First-principles data

compound & space group & system & theory & remark & result \\
\hline
pristine Ru(0001) & - & reaction Hf(OtBu)4 → C16H35HfO4* + H* (by C-H scission; Hf(OtBu)4 = tetrakis(tert-butoxo)hafnium) at a full inhibitor layer of (dimethylamino)trimethylsilane (bound by SiMe3(NMe2) → SiC5H14N* + ½ H2; 1.9 per nm²), 1.57 nm² periodic slab, gas held at 10 Pa & transition-state theory on rev-vdW-DF2//r2SCAN+rVV10 & not checked against measurements; an unconfirmed saddle; assumes that the H is carried off; the inhibitors move aside, over an unknown barrier; with estimated vibrations & log10 of the site-normalised net rate (s⁻¹) at 150 °C, parallel reactions not considered -12.5; log10 of the site-normalised net rate (s⁻¹) at 250 °C, parallel reactions not considered -11.2; log10 of the site-normalised net rate (s⁻¹) at 350 °C, parallel reactions not considered -10.3 \\
Mg-doped, O-deficient tetragonal Hf₀.₅Zr₀.₅O₂ (P42/nmc) with Mg on 9.38% of cation sites and compensating vacancies on 4.69% of O sites & - & cell and ions relaxed to zero stress, single Zr₁₅Hf₁₄Mg₃O₆₁ SQS cell & r2SCAN+rVV10 & not checked against measurements & short lattice constant of the pseudocubic cell 5.059 angstrom; b_pc (a_pc ≤ b_pc ≤ c_pc) 5.061 angstrom; largest pseudocubic lattice parameter 5.111 angstrom \\
gas-phase dissociation Mg(OH)(OMe)⁻ → Mg(OH)⁻ + OCH3 & - & - & ωB97M-V//ωB97X-D3(BJ) & not checked against measurements & ΔE_diss(0 K) 3.10 eV \\
gaseous BiH3 & - & name: bismuth trihydride & PBE0-D3(BJ)//ωB97X-D3(BJ) & not checked against measurements & IE_v 9.84 eV; adiabatic ionization energy (AIE) including structural rearrangement of the cation 8.39 eV \\
4H-SiC & P63mc & Co on Si's site, 4H polytype, charge -1, spin 2, on the hexagonal site of Si, about Cs symmetry, nucleus: C with 4 Si at 1.87 to 1.89 Å, 4.75 Å from the atom with the most spin, mean of 4 alike & r2SCAN on HSE06 geometries & the ground state is unsure; in a test radical the isotropic part was over 25% off the all-electron value & carbon-13 contact hyperfine coupling 2.47 MHz; anisotropic ¹³C HFC A_aniso (A∥ = A_iso + 2A_aniso) 0.73 MHz \\
TaPd2 & Immm & (100) top surface, current along [010], single crystal with fully diffuse surfaces & r2SCAN + a Boltzmann size-effect model & not checked against measurements; its bulk resistivity comes from a calculation that missed its lab check & ρ(295 K) of a square wire, w = h = 5 nm 29.3 μΩ·cm; ρ(295 K) of a square wire, w = h = 10 nm 20.7 μΩ·cm; ρ(295 K) of a square wire, w = h = 20 nm 16.4 μΩ·cm \\
4H-SiC (P63mc) with Te on 6.25% of the Si sites (3.0×10²¹ cm⁻³) & - & periodic array of neutral dopants, site beside 4 C (quasi-cubic), at the undoped r2SCAN lattice, site symmetry m, no spin-orbit coupling & TASK on r2SCAN geometries & not checked against measurements; its carriers are neither clearly free nor bound & calculated mean energy of the Te p level in the gap (above the valence band edge) 2.34 eV; calculated bottom of the Te p level in the gap (above the valence band edge) 1.57 eV; calculated top of the Te p level in the gap (above the valence band edge) 2.83 eV; electron occupancy of the Te p-derived defect level in the gap 92 %; share on Te of the Te p level in the gap 35 % \\
the gas-phase reaction Zr(MeCp)2Me(OMe) + HF → Zr(MeCp)MeF(OMe) + MeCpH & - & - & transition-state theory on r2SCAN-D4//PBE0-D3(BJ) & not checked against measurements; the barrier from the reactants' complex may be much higher & log10 of the pseudo-first-order rate coefficient (s⁻¹) at 200 °C under 100 Pa of the co-reactant -0.6; log10 of the pseudo-first-order rate coefficient (s⁻¹) at 300 °C under 100 Pa of the co-reactant 0.0; log10 of the pseudo-first-order rate coefficient (s⁻¹) at 400 °C under 100 Pa of the co-reactant 0.3 \\
Y & P63/mmc & I3 (T2) stacking fault on (0001) & LDA on r2SCAN geometries & not checked against measurements & fault energy per unit area -8.8 mJ/m² \\
one Zr adatom on free-standing monolayer 1H-MoS₂ with a 21.8° pentagon/heptagon tilt grain boundary (S-S bonded) & - & - & RPBE on r2SCAN+rVV10 geometries & not checked against measurements; leaving the opening costs more & penetration barrier through the sheet from the most stable site 1.46 eV \\
dangling bond of C3≡Si• type near the Al₂O₃/4H-SiC(0001) interface & - & d = 0.9 Å into 4H-SiC, interface 1: Al₂O₃/Si-face 4H-SiC(0001) & r2SCAN meta-GGA & one site in one model; the same calculation in HSE06 failed its lab check & effective U for charge state 0 1.01 eV \\
amorphous SiO₂ with 4.1×10¹⁴ OH/cm² & - & Si(NCO)4 adsorbed, 1.45 nm² periodic slab, gas held at 10 Pa & transition-state theory on ωB97M-V//r2SCAN+rVV10 & not checked against measurements; one patch of a glass that a learned potential made; the reference surface relaxed to a lower form; the slab has a lower form & lg θ_eq for molecular adsorption at 250 °C, with no reactions considered -5.2 \\